r2SCAN gives TaNb5 [Cmmm, orthorhombic] a C11 of 220 GPa, a C12 of 138 GPa, a C13 of 178 GPa, a C22 of 256 GPa, a C23 of 145 GPa and a C33 of 216 GPa.